DFT results

When CuGdOSe(100) surface (P4/nmm) (5.8 Å thick film) is calculated with HSE, the calculated energy gap is 1.28 eV.
We ran LDA on Sb_N (site 5 of 5) in ordered In₀.₈Ga₀.₂N (R3m) (sublattice concentration 1/15) (remark: doubtful: it includes the strain energy of another functional's geometry) and found that its substitutional energy is 3.99 eV.
When Li_Zn in ZnRh₃La₂P₄ (P4̄m2) (sublattice concentration 1/4) is calculated with r²SCAN, the electronic DOS in a window of about ±0.4 eV centered on the Fermi energy is 0.374 states/eV per atom.
When Sn_Sb in In₇As₅Sb₂ (C2/m) (sublattice concentration 1/4) is calculated with r²SCAN-L (remark: doubtful: it includes the strain energy of another functional's geometry), the substitutional energy is 0.29 eV.
We ran r²SCAN+D3(BJ)-ATM on Bi_Hg in orthorhombic mercury(II) oxide (sublattice concentration 1/16) and found that its calculated max. energy gap near E_F is 0.642 eV and its calculated HOMO-LUMO energy gap ΔE_HL is 0.000 eV. As measured, undoped HgO (Pnma) has a band gap of 2.15 eV (300 K).
When SbNSe (P2₁/c) is calculated with rev-vdW-DF2 (remark: doubtful), the conduction-band effective mass is 0.65 m_e.
We ran r²SCAN on the (11-20) surface of ScAu2AgGa2 (P-3m1) (4.4 Å film) and found that its average nearest-neighbor distance ⟨d_NN⟩ is 2.693 Å, its film thickness (nucleus to nucleus) is 2.715 Å and its shortest nearest-neighbor distance is 2.650 Å.
We ran r²SCAN+SOC on Ga_In (site 2 of 3) in In₅La₃ (Cmcm) (with 10% gallium) and found that its electronic DOS in a window of about ±0.4 eV centered on the Fermi energy is 0.692 states/eV per atom.
We ran HSE on Ga2Se2S3 (Cm) (remark: doubtful: two programs disagree under PBEsol) and found that its average nearest-neighbor distance ⟨d_NN⟩ is 2.323 Å.
We ran GGA-PBEsol on Cd4Sn2SeS7 (Pm) and found that its orientationally averaged effective hole mass (harmonic average) is 0.449 m_e and its mixing enthalpy with respect to I4̄2m Cd₂SnSe₄ and I4̄2m Cd₂SnS₄ is 1.153 meV/atom.
We ran r²SCAN+rVV10 on a sheet of manganese(II) fluorosulfate (P3̄) (1 ML) and found that its calculated energy gap is 4.19 eV.
When neutral Sb_In in InSbTe₂ (P4/mmm) (calculated in a cell of 32 atoms) is calculated with OFR2, the calculated HOMO-LUMO energy gap ΔE_HL is 0.000 eV.
We ran r²SCAN on Rh₂MnSb (I4/mmm) and found that its formation energy per atom is -0.51 eV/atom.
We ran BLYP+D3(BJ) on NaRbO(100) surface (P4/nmm) (10.1 Å thick film) and found that its ionisation energy is 1.83 eV.
We ran r²SCAN on neutral V_Mg (site 2 of 2) in Zn₃Mg₂SSe₄ (R3m) (calculated in a cell of 40 atoms) and found that its average nearest-neighbor outward relaxation at the defect site is -0.046 Å and its maximum host-atom displacement is 0.065 Å.
We ran GGA-PBEsol on the (001) surface of Y3Cu4Si2 (C2/m) (15.3 Å film) (remark: doubtful: the cells may differ in a second way, such as a distortion that only some of them made, so their differences needn't come from the stated change) and found that its surface energy γ is 1.16 J/m^2.
When neutral V_As (site 3 of 3) in ordered AlP₀.₂₅As₀.₇₅ (Pm) (calculated in a cell of 32 atoms) is calculated with TASK, the net spin magnetic moment per cell is 0.986 μ_B and the largest local magnetic moment (spin contribution) is 0.104 μ_B.
We ran r²SCAN+SOC on the (11-20) surface of HfTe (P-6m2) (9.2 Å film) (remark: doubtful: it includes the strain energy of another functional's geometry) and found that its surface energy γ is 1.06 J/m^2.
We ran r²SCAN on CuNi₃Ca₂Si₂(112̄0) surface (P3m1) (9.9 Å thick film) and found that its vacuum work function is 3.88 eV.
When inverse Heusler Fe2CoSi (F-43m) is calculated with r²SCAN, the atomic volume is 10.8 Å³ per atom.
When Hf substituting for Y (14-fold site) in Y4RuPt3 (P4/mmm) (1 in 16) is calculated with r²SCAN, the unit-cell edge length a is 3.432 Å, the c is 13.94 Å, the average bond length at the dopant site (14 nearest neighbors) is 3.102 Å and the relative change in mean atomic volume is -0.805 %.
We ran r²SCAN on neutral Cu_Ag (next to 2 Ag, 6 Cu and 4 Sn) in Sn₂NiCu₃Ag₂ (Pm) (calculated in a cell of 32 atoms) and found that its average nearest-neighbor outward relaxation at the defect site is -0.052 Å and its maximum host-atom displacement is 0.226 Å.
When the (110) surface of TiMn2Al (Fm-3m) (6.2 Å film) is calculated with r²SCAN (remark: doubtful), the electronic DOS in a window of about ±0.2 eV centered on the Fermi energy is 0.561 states/eV per atom, the spin polarization P close to the Fermi level is -13.37 % and the largest local magnetic moment (spin contribution) is 3.535 μ_B.
When Mo_Ti (site 2 of 2) in GaTi₃O (Cmcm) (sublattice concentration 1/18) is calculated with HSE12, the electronic DOS in a window of about ±0.4 eV centered on the Fermi energy is 0.381 states/eV per atom.